DFT results

Within r2SCAN+rVV10, the (21-30) Ga5Li surface (P6/mmm, #191) (remark: perhaps lowered by a distortion) is found to have a surface energy of 0.33 J/m^2.

GaCu2Ca2 (Immm, #71) was studied in DFT (r2SCAN), where its total magnetic moment per atom equals 0.00 μB per atom.

Pb2SrBaO6 (Pmc21, #26) was studied in hybrid DFT (HSE06), where its calculated direct gap Eg^dir equals 1.14 eV and its calculated Eg^SOC equals 1.12 eV.

In the lab, BeS (F-43m) shows a band gap of 5.5 eV. Within G₀W₀@r2SCAN, zincblende beryllium monosulfide (F-43m, #216) is found to have a one-shot GW band gap of 4.87 eV.

the (10-14) InY2Se surface (R-3m, #166) was studied in r2SCAN+rVV10, where its vacuum work function equals 3.63 eV.

Within PET-MAD, on structures that it relaxed and DFT didn't, the (100) Al6Co5Mn surface (Cmmm, #65) (remark: on (100), next to Mn) is found to have a NH3 dissociation barrier from the adsorbed state, with energies and relaxed structures from a machine-learned interatomic potential of 1.09 eV and an energy of the NH3 dissociation transition state, optimised and evaluated with a machine-learned interatomic potential of -0.154 eV.

Within DFT (r2SCAN), VW (Cmmm) is found to have a shear elastic modulus of 81 GPa and a tensile modulus of 220 GPa.

Within an optimally tuned hybrid with spin-orbit coupling, InYS3 (P21/m, #11) is found to have a calculated electronic band gap of 3.68 eV.

delafossite CuAlO2 (R-3m) was studied in an optimally tuned hybrid (PBE-based), where its optimally tuned short-range exact-exchange fraction equals 25.9 % and its spread Ω of the Wannier function used in the optimal tuning equals 0.92 Å².

Within DFT (r2SCAN), olivine-type ScLiSiO4 is found to have a total magnetic moment per atom of 0.00 μB per atom.

Sb3Te2 (P-3m1) was studied in DFT (PBEsol), where its B0 equals 44 GPa.

A Te monovacancy in AgYTe2 (P-421m, #113) was studied in r2SCAN+rVV10, against HSE06's band edges, where its depth of the donor charge transition level from the CBM equals 0.97 eV and its deepest defect level measured from the nearest band edge equals 0.47 eV.